Computed values

CoAsS (space group Pca21), temperature: 300 | r²SCAN | four-phonon scattering fraction for heat-carrying modes at 300 K from the Boltzmann transport equation with r2SCAN: 3 % | thermal-conductivity-weighted median phonon mean free path at 300 K from r2SCAN BTE calculations: 79.4 nm
ZrPtSi (space group F-43m, no. 216), temperature: 300 | r²SCAN | four-phonon scattering fraction for heat-carrying modes at 300 K from the Boltzmann transport equation with r2SCAN: 4 % | thermal-conductivity-weighted median phonon mean free path at 300 K from r2SCAN BTE calculations: 91.6 nm | lattice thermal conductivity enhancement on isotopic purification at 300 K (r2SCAN): 2.3 %
SrPbGeS4 (space group Ama2, no. 40), temperature: 300 | r²SCAN | four-phonon scattering fraction for heat-carrying modes at 300 K from the Boltzmann transport equation with r2SCAN: 20 % | thermal-conductivity-weighted median phonon mean free path at 300 K from r2SCAN BTE calculations: 2.2 nm
NaTaW2S6 (space group P-62m, no. 189), temperature: 300 | r²SCAN | four-phonon scattering fraction for heat-carrying modes at 300 K from the Boltzmann transport equation with r2SCAN: 14 % | thermal-conductivity-weighted median phonon mean free path at 300 K from r2SCAN BTE calculations: 76.0 nm
LaAcO2Te (space group P4/mmm, no. 123), temperature: 300 | r²SCAN | four-phonon scattering fraction for heat-carrying modes at 300 K from the Boltzmann transport equation with r2SCAN: 11 % | thermal-conductivity-weighted median phonon mean free path at 300 K from r2SCAN BTE calculations: 23.0 nm
samarium pyrogermanate (space group P21/c, no. 14), temperature: 300 | r²SCAN | four-phonon scattering fraction for heat-carrying modes at 300 K from the Boltzmann transport equation with r2SCAN: 5 % | thermal-conductivity-weighted median phonon mean free path at 300 K from r2SCAN BTE calculations: 16.2 nm
Be3Pt2Se5 (space group I-4m2, no. 119), temperature: 300 | r²SCAN | four-phonon scattering fraction for heat-carrying modes at 300 K from the Boltzmann transport equation with r2SCAN: 6 % | thermal-conductivity-weighted median phonon mean free path at 300 K from r2SCAN BTE calculations: 120.2 nm
RhPS (space group Pca21, no. 29), temperature: 300 | r²SCAN | four-phonon scattering fraction for heat-carrying modes at 300 K from the Boltzmann transport equation with r2SCAN: 2 % | thermal-conductivity-weighted median phonon mean free path at 300 K from r2SCAN BTE calculations: 188.6 nm
Ba8CaTe3O18 (space group C2/c, no. 15), temperature: 300 | r²SCAN | four-phonon scattering fraction for heat-carrying modes at 300 K from the Boltzmann transport equation with r2SCAN: 19 % | thermal-conductivity-weighted median phonon mean free path at 300 K from r2SCAN BTE calculations: 3.7 nm
Y2HgS4 (space group Fd-3m, no. 227), temperature: 300 | r²SCAN | four-phonon scattering fraction for heat-carrying modes at 300 K from the Boltzmann transport equation with r2SCAN: 14 % | thermal-conductivity-weighted median phonon mean free path at 300 K from r2SCAN BTE calculations: 6.6 nm
AgIn2S3Br (space group Imm2, no. 44), temperature: 300 | r²SCAN | four-phonon scattering fraction for heat-carrying modes at 300 K from the Boltzmann transport equation with r2SCAN: 15 % | thermal-conductivity-weighted median phonon mean free path at 300 K from r2SCAN BTE calculations: 32.5 nm
half-Heusler ZrNiSn (space group F-43m), temperature: 300 | r²SCAN | four-phonon scattering fraction for heat-carrying modes at 300 K from the Boltzmann transport equation with r2SCAN: 4 % | thermal-conductivity-weighted median phonon mean free path at 300 K from r2SCAN BTE calculations: 47.1 nm | lattice thermal conductivity enhancement on isotopic purification at 300 K (r2SCAN): 11.6 %
AlGeF7 (space group Imma, no. 74), temperature: 300 | r²SCAN | four-phonon scattering fraction for heat-carrying modes at 300 K from the Boltzmann transport equation with r2SCAN: 29 % | thermal-conductivity-weighted median phonon mean free path at 300 K from r2SCAN BTE calculations: 10.6 nm
SrCuAs (space group P63/mmc, no. 194), temperature: 300 | r²SCAN | four-phonon scattering fraction for heat-carrying modes at 300 K from the Boltzmann transport equation with r2SCAN: 7 % | thermal-conductivity-weighted median phonon mean free path at 300 K from r2SCAN BTE calculations: 26.4 nm
PtZrSe4 (space group P-3m1, no. 164), temperature: 300 | r2SCAN+rVV10 | four-phonon scattering fraction for heat-carrying modes at 300 K from the Boltzmann transport equation with r2SCAN: 6 % | thermal-conductivity-weighted median phonon mean free path at 300 K from r2SCAN BTE calculations: 90.8 nm
La4O5S (space group P-3m1, no. 164), temperature: 300 | r²SCAN | four-phonon scattering fraction for heat-carrying modes at 300 K from the Boltzmann transport equation with r2SCAN: 17 % | thermal-conductivity-weighted median phonon mean free path at 300 K from r2SCAN BTE calculations: 12.6 nm
Rb2Pd3Te4 (space group Fddd, no. 70), temperature: 300 | r²SCAN | four-phonon scattering fraction for heat-carrying modes at 300 K from the Boltzmann transport equation with r2SCAN: 17 % | thermal-conductivity-weighted median phonon mean free path at 300 K from r2SCAN BTE calculations: 10.2 nm
Ca3PdO4 (space group Immm, no. 71) | r2SCAN+rVV10 | four-phonon scattering fraction for heat-carrying modes at 300 K from the Boltzmann transport equation with r2SCAN: 21 % | r2SCAN-BTE phonon thermal conductivity at 300 K, maximised over all directions: 6.20 W/m-K
beta-vanadium pentoxide | r2SCAN+rVV10 | four-phonon scattering fraction for heat-carrying modes at 300 K from the Boltzmann transport equation with r2SCAN: 8 % | largest principal value of the lattice thermal conductivity tensor at 300 K from r²SCAN with van der Waals interactions: 11.7 W/m-K
GaWN3 (space group Cc, no. 9), temperature: 300, grain: 50 | r²SCAN | four-phonon scattering fraction for heat-carrying modes at 300 K from the Boltzmann transport equation with r2SCAN: 9 % | thermal-conductivity-weighted median phonon mean free path at 300 K from r2SCAN BTE calculations: 70.1 nm | proportion of κ_lat remaining with grain-boundary scattering in 50 nm grains at 300 K (r²SCAN meta-GGA): 44 %
delafossite CuInO2 (space group R-3m), temperature: 300 | r²SCAN | four-phonon scattering fraction for heat-carrying modes at 300 K from the Boltzmann transport equation with r2SCAN: 10 % | thermal-conductivity-weighted median phonon mean free path at 300 K from r2SCAN BTE calculations: 149.3 nm
delafossite CuCoO2 (space group R-3m), temperature: 300 | r²SCAN | four-phonon scattering fraction for heat-carrying modes at 300 K from the Boltzmann transport equation with r2SCAN: 12 % | thermal-conductivity-weighted median phonon mean free path at 300 K from r2SCAN BTE calculations: 138.4 nm
half-Heusler TiPtGe, temperature: 300 | r²SCAN | four-phonon scattering fraction for heat-carrying modes at 300 K from the Boltzmann transport equation with r2SCAN: 3 % | thermal-conductivity-weighted median phonon mean free path at 300 K from r2SCAN BTE calculations: 168.7 nm | lattice thermal conductivity enhancement on isotopic purification at 300 K (r2SCAN): 3.4 %
BePdS2 (space group P-4m2) | r²SCAN | four-phonon scattering fraction for heat-carrying modes at 300 K from the Boltzmann transport equation with r2SCAN: 6 %
RbKTe2 (space group P63/mmc, no. 194), temperature: 300 | r2SCAN+rVV10 | four-phonon scattering fraction for heat-carrying modes at 300 K from the Boltzmann transport equation with r2SCAN: 17 % | thermal-conductivity-weighted median phonon mean free path at 300 K from r2SCAN BTE calculations: 9.0 nm
thorium nitride fluoride (space group R-3m, no. 166), temperature: 300 | r²SCAN | four-phonon scattering fraction for heat-carrying modes at 300 K from the Boltzmann transport equation with r2SCAN: 4 % | thermal-conductivity-weighted median phonon mean free path at 300 K from r2SCAN BTE calculations: 37.3 nm
half-Heusler TaFeSb (space group F-43m), temperature: 300 | r²SCAN | four-phonon scattering fraction for heat-carrying modes at 300 K from the Boltzmann transport equation with r2SCAN: 3 % | thermal-conductivity-weighted median phonon mean free path at 300 K from r2SCAN BTE calculations: 63.9 nm
TiSnO4 (space group P2/c, no. 13), temperature: 300 | r²SCAN | four-phonon scattering fraction for heat-carrying modes at 300 K from the Boltzmann transport equation with r2SCAN: 3 % | thermal-conductivity-weighted median phonon mean free path at 300 K from r2SCAN BTE calculations: 61.6 nm
Cd4B6O12S (space group I-43m, no. 217), temperature: 300 | r²SCAN | four-phonon scattering fraction for heat-carrying modes at 300 K from the Boltzmann transport equation with r2SCAN: 7 %
behierite (tantalum borate), temperature: 300, grain: 20 | r²SCAN | four-phonon scattering fraction for heat-carrying modes at 300 K from the Boltzmann transport equation with r2SCAN: 2 % | thermal-conductivity-weighted median phonon mean free path at 300 K from r2SCAN BTE calculations: 187.5 nm
uranium trioxide (space group P-3m1, no. 164), temperature: 300 | r2SCAN+rVV10 | four-phonon scattering fraction for heat-carrying modes at 300 K from the Boltzmann transport equation with r2SCAN: 7 % | thermal-conductivity-weighted median phonon mean free path at 300 K from r2SCAN BTE calculations: 23.9 nm
NaBeSb (space group P63/mmc, no. 194), temperature: 300, grain: 50 | r²SCAN | four-phonon scattering fraction for heat-carrying modes at 300 K from the Boltzmann transport equation with r2SCAN: 26 % | thermal-conductivity-weighted median phonon mean free path at 300 K from r2SCAN BTE calculations: 33.9 nm | proportion of κ_lat remaining with grain-boundary scattering in 50 nm grains at 300 K (r²SCAN meta-GGA): 57 %